{"compound": "D03 Cu3Al", "system": "substitutional Cr impurity at the Cu site (Cr_Cu) (next to 4 Al and 4 Cu), 1/24 substitution", "method": "r²SCAN", "DOS within ~0.4 eV of EF [states/eV per atom]": 0.283, "spin polarization near the Fermi level [%]": -6.50, "maximum local spin moment [μB]": 3.403}
{"compound": "Ir3Si", "space_group": "I4/mcm", "system": "Li substituting for Si, 1 in 8", "method": "HSE", "DOS within ~0.4 eV of EF [states/eV per atom]": 0.435}
{"compound": "Pt5NiP", "space_group": "P4/mmm, no. 123", "system": "substitutional Cu impurity at the Ni site (Cu_Ni), 1/4 substitution", "method": "GGA-PBEsol", "DOS within ~0.4 eV of EF [states/eV per atom]": 0.989, "spin polarization near the Fermi level [%]": -21.80, "maximum local spin moment [μB]": 0.675}
{"compound": "Sc3SiS2", "space_group": "C2/m", "system": "Ti substituting for Sc (site 1 of 2), 1 in 15", "method": "r²SCAN", "DOS within ~0.4 eV of EF [states/eV per atom]": 0.351}
{"compound": "Au9CuIn2", "space_group": "P4/mmm, no. 123", "system": "neutral In on the Au site (In_Au) (site 4 of 4), 24-atom supercell", "method": "GGA-PBEsol", "remark": "doubtful", "DOS within ~0.4 eV of EF [states/eV per atom]": 0.336}
{"compound": "TiTaMo2", "space_group": "P4/mmm, no. 123", "system": "substitutional Zr impurity at the Ta site (Zr_Ta), 1/8 substitution", "method": "GGA-PBEsol", "DOS within ~0.4 eV of EF [states/eV per atom]": 1.197}
{"compound": "Mg4Ag3Sn", "space_group": "R-3m, no. 166", "method": "TM", "DOS within ~0.4 eV of EF [states/eV per atom]": 0.282}
{"compound": "Mg9LaGa3", "space_group": "P-1", "method": "SG4", "DOS within ~0.4 eV of EF [states/eV per atom]": 0.405}
{"compound": "CaNi3Si2", "space_group": "P6/mmm, no. 191", "system": "substitutional Zr impurity at the Ca site (Zr_Ca), 1/6 substitution", "method": "r²SCAN", "DOS within ~0.4 eV of EF [states/eV per atom]": 0.550}
{"compound": "Ca2Au3Bi", "space_group": "P6/mmm, no. 191", "system": "substitutional Sr impurity at the Ca site (Sr_Ca) (next to 12 Au and 2 Ca), 1/12 substitution", "method": "r²SCAN", "remark": "doubtful", "DOS within ~0.4 eV of EF [states/eV per atom]": 0.334}
{"compound": "BaIr", "space_group": "P6_3/mmc, no. 194", "system": "substitutional Pt impurity at the Ir site (Pt_Ir) (site 1 of 2), 1/16 substitution", "method": "BEEF-vdW", "DOS within ~0.4 eV of EF [states/eV per atom]": 1.143}
{"compound": "Ag2Cu", "space_group": "P-3m1", "method": "vdW-DF-cx", "DOS within ~0.4 eV of EF [states/eV per atom]": 0.275}
{"compound": "BaSrPtZn", "space_group": "R3m", "system": "Ca substituting for Sr, 1 in 7", "method": "MS-B86bl", "DOS within ~0.4 eV of EF [states/eV per atom]": 0.718}
{"compound": "AuCu3", "space_group": "P6_3/mmc, no. 194", "method": "BEEF-vdW", "DOS within ~0.4 eV of EF [states/eV per atom]": 0.316}
{"compound": "Y5Ni2Sn", "space_group": "Fmmm, no. 69", "system": "neutral Sn on the Ni site (Sn_Ni), 32-atom supercell", "method": "r²SCAN", "DOS within ~0.4 eV of EF [states/eV per atom]": 0.924}
{"compound": "infinite-layer CaCuO2", "system": "substitutional Hf impurity at the Ca site (Hf_Ca), 1/8 substitution", "method": "HSE", "DOS within ~0.4 eV of EF [states/eV per atom]": 0.130}
{"compound": "Pd2NiSn4", "space_group": "R-3m, no. 166", "system": "substitutional Ga impurity at the Sn site (Ga_Sn) (7-fold site), 1/16 substitution", "method": "MS-PBEl", "DOS within ~0.4 eV of EF [states/eV per atom]": 0.362}
{"compound": "In3Au2Sb5", "space_group": "C2/m", "method": "TM", "DOS within ~0.4 eV of EF [states/eV per atom]": 0.529}
{"compound": "Ni9GeSb2", "space_group": "P4/mmm, no. 123", "method": "GGA-PBEsol", "DOS within ~0.4 eV of EF [states/eV per atom]": 0.694, "GH [GPa]": 80.93, "aggregate Young's modulus Y (VRH) [GPa]": 214.0, "C11 [GPa]": 292.8, "C12 [GPa]": 154.5, "C13 [GPa]": 155.9}
{"compound": "SrMg5Zn2", "space_group": "Immm", "system": "Ag substituting for Mg (10-fold site), 1 in 15", "method": "r²SCAN", "DOS within ~0.4 eV of EF [states/eV per atom]": 0.452}
{"compound": "Sc3GeN2", "space_group": "P63/mmc", "system": "neutral N interstitial, 36-atom cell", "method": "rVV10", "DOS within ~0.4 eV of EF [states/eV per atom]": 0.220}
{"compound": "Heusler NbCo2Al", "space_group": "Fm-3m", "system": "Cu substituting for Co, 25% Cu", "method": "r²SCAN", "DOS within ~0.4 eV of EF [states/eV per atom]": 0.370, "spin polarization near the Fermi level [%]": -12.71, "net spin magnetic moment per cell [μB]": 2.91, "maximum local spin moment [μB]": 1.391}
{"compound": "K3ZnF6", "space_group": "I4/m, no. 87", "system": "substitutional Ba impurity at the K site (Ba_K) (8-fold site), 1/9 substitution", "method": "r2SCAN+D3(BJ)-ATM+SOC", "DOS within ~0.4 eV of EF [states/eV per atom]": 0.526}
{"compound": "MgTiZn6", "space_group": "P4/mmm", "system": "neutral Mg-on-Ti antisite, 32-atom cell", "method": "r2SCAN-L", "DOS within ~0.4 eV of EF [states/eV per atom]": 0.449}